DFT results

With r²SCAN, we obtain for a (101) slab of tetragonal Ba₂MgSi₂O₇ an ionization potential of 5.2 eV.

With r²SCAN+rVV10, we obtain for a (110) slab of Nb1 Se4 Tl3 (space group I4̄3m) an ionization potential of 5.3 eV.